Simulation summary

Task: estimate the r²SCAN result for the rhombohedral Cd12Zn3InNTe15(41-50) surface in R3m, No. 160.
Answer: surface formation energy 0.42 J/m²

Q: What does r²SCAN+rVV10 give for the orthorhombic ZnGa2SnN4(100) surface in Pmn21, No. 31?
A: The surface formation energy is 1.99 J/m².

Q: What does r²SCAN give for the (001) surface of PrCoSn2 in P21/m?
A: The surface formation energy is 1.07 J/m².

Q: What does r²SCAN+rVV10 give for the monoclinic ZnNiP2S6(001) surface in P2/m, No. 10?
A: The surface formation energy is 0.15 J/m².

Q: What does r²SCAN give for the orthorhombic Ni3GaGe2Si3(031) surface in Imm2, No. 44 (NSP calculation)?
A: The surface formation energy is 1.05 J/m².

Q: What does r²SCAN give for the tetragonal Ba5Tl3O(110) surface in P4/nmm, No. 129?
A: The surface formation energy is 0.38 J/m².

Task: estimate the r²SCAN result for the hexagonal Ti2Mo2GaC3(0001) surface in P63/mmc, No. 194.
Answer: surface formation energy 2.40 J/m²

Q: What does r²SCAN+rVV10 give for the trigonal CeThO4(0001) surface in P-3m1, No. 164?
A: The surface formation energy is 0.58 J/m².

Task: estimate the r²SCAN+rVV10 result for the (10-13) surface of Li7MgBi in P3m1.
Answer: surface formation energy 0.65 J/m²

Task: estimate the r²SCAN result for the (110) surface of Ti4TaC3N2 in I4/mmm.
Answer: surface formation energy 1.61 J/m²

Task: estimate the r²SCAN result for the orthorhombic LiY2CuSe4(001) surface in Pmn21, No. 31.
Answer: surface formation energy 0.42 J/m²

Q: What does r²SCAN give for the cubic BaSrHfSnO6(211) surface in F-43m, No. 216?
A: The surface formation energy is 1.56 J/m².

Task: estimate the r²SCAN result for the orthorhombic Pt5In3(010) surface in Cmmm, No. 65.
Answer: surface formation energy 1.18 J/m²

Q: What does r²SCAN give for the chalcopyrite GaAlAs2(101) surface?
A: The surface formation energy is 1.05 J/m².

Experiment gives BaF2 (Fm-3m) a surface energy of 0.28 J/m² (experimental).
Q: What does r²SCAN+rVV10 give for the cubic BaF2(110) surface in Fm-3m, No. 225?
A: The surface formation energy is 0.56 J/m².

Task: estimate the r²SCAN result for the (010) surface of CaRh3Si2 in Imma.
Answer: surface formation energy 1.83 J/m²

Q: What does r²SCAN give for the tetragonal Pt2CoGa(110) surface in I4/mmm, No. 139?
A: The surface formation energy is 1.81 J/m².

Q: What does r²SCAN give for the monoclinic Hf(CN2)2(001) surface in C2/c, No. 15?
A: The surface formation energy is 0.41 J/m².

Task: estimate the r²SCAN+U+rVV10 result for the (201) surface of La3TiO6 in Cmc21.
Answer: surface formation energy 1.02 J/m²

Task: estimate the r²SCAN result for the monoclinic Na2Ba3Ca5B6N12(001) surface in P2/m, No. 10 (remark: may be polar).
Answer: surface formation energy 1.20 J/m²

Task: estimate the r²SCAN result for the (101) surface of V2WRe4Al in I4/mmm.
Answer: surface formation energy 3.52 J/m²

Task: estimate the r²SCAN result for the tetragonal SrAg2O4(110) surface in P42/mmc, No. 131.
Answer: surface formation energy 0.94 J/m²

Task: estimate the r²SCAN result for the (113) surface of ZrW2B3 in Cmcm.
Answer: surface formation energy 2.61 J/m²

Q: What does r²SCAN give for the tetragonal ZrSe2(112) surface in I41/amd, No. 141?
A: The surface formation energy is 0.36 J/m².